{"compound": "PdTe", "space_group": "R3m", "method": "r²SCAN", "net spin moment [Bohr magnetons per atom]": 0.00}
{"compound": "AgPb2InS4", "space_group": "C2/m", "method": "r²SCAN", "net spin moment [Bohr magnetons per atom]": 0.00}